First-principles data

| formula | symmetry | system | functional | electronic density of states near the Fermi level (within about 0.4 eV) [states/eV per atom] |
|---|---|---|---|---|
| L12 Ir3V | - | substitutional gold on the vanadium site, site fraction 1/8 | hybrid DFT (HSE06) | 0.453 |
| Sn3Ir4La2Ge | P-4m2 | neutral native iridium interstitial, 30-atom supercell | DFT (r2SCAN) | 0.472 |